Computed values

Compound; Case; Theory; Remark; Initial-state O 1s binding-energy shift (relative to its element's mean in the defect-free film) [eV]; Initial-state O 1s binding-energy shift (relative to the same atom without the defect) [eV]
a-InGaZnO4 (cooling rate 3 K/ps); "O atom (bonded to 2 In and 1 Ga; to 2 In and 2 Ga without the defect; 3.07 Å from the defect) at an O vacancy holding one H (charge +1; as H on metal; the missing O was bonded to 1 In, 1 Ga and 2 Zn; nearest metals Zn at 1.7 Å, Zn at 1.8 Å, Ga at 2.1 Å, In at 3.0 Å and Zn at 3.2 Å)"; r²SCAN; "not checked against measurements; a learned potential made the glass; includes a lasting rearrangement of the glass; without the cell's charged background, about 0.2 eV higher per unit of positive charge; with the core hole its sign may differ"; -0.40; -0.14